Simulation summary

[r2SCAN+U] Ca2Mn3O8 in C2/m, (31-1) surface, ending in 2 O over Mn: surface energy σ = 1.02 J/m²
[DFT (r2SCAN)] α-CsF2H(100) surface in I4/mcm, F termination above CsH: surface energy σ = 0.19 J/m²
[DFT (r2SCAN)] intermetallic NiCu(10-11) surface in P6_3/mmc, a half layer of Cu termination above Ni: surface energy σ = 2.03 J/m²
[DFT (r2SCAN)] intermetallic TaPt2(100) surface in Cmcm, Pt termination above Ta: surface energy σ = 2.44 J/m²
[DFT (r2SCAN)] TiAl3-type Ga3Ta(101) surface, a half layer of Ga termination above Ga and Ta: surface energy σ = 1.35 J/m²
[DFT (r2SCAN)] zinc manganese palladium oxide Zn2MnPd2O8 in C2/m, (100)-oriented surface, Zn termination above 4 O: surface energy σ = 0.45 J/m²
[DFT (r2SCAN)] CGeV3(130) surface in Cmcm, Ge termination above 3 V: surface energy σ = 1.77 J/m²
[DFT (r2SCAN)] AlO3Sc perovskite(121) surface, O termination above 2 O, O and O: surface energy σ = 1.67 J/m²